Simulation summary

* O₆PbSrZr₂ (Amm2): MACE-MPA-0 (machine-learned potential) (remark: without LO-TO splitting) highest-frequency Γ mode without LO–TO splitting 731 cm^-1
* Ge₃Si (Cmcm): GFN1-xTB (tight binding) (remark: without LO-TO splitting) highest-frequency Γ mode without LO–TO splitting 320 cm^-1